Calculated properties

a vacancy of Nb in amorphous NbN (mean over sites) was studied in r2SCAN (remark: not checked against measurements; a learned potential made the glass; sites were chosen for an easy hop of the host's atom), where its vacancy migration barrier via a neighboring Nb atom equals 1.42 eV.